DFT results

We ran r2SCAN+rVV10 on PH₃ adsorbed on GaAs(110) carrying a single OH on every top-layer Ga and a single H on every top-layer As (molecularly adsorbed at 0.74 per nm²) (remark: the surface is metastable, as it has a lower form) and found that its shortest nonbonded distance from adsorbate P to surface H is 2.49 Å and its largest change in P-H bond length on adsorption is -0.007 Å.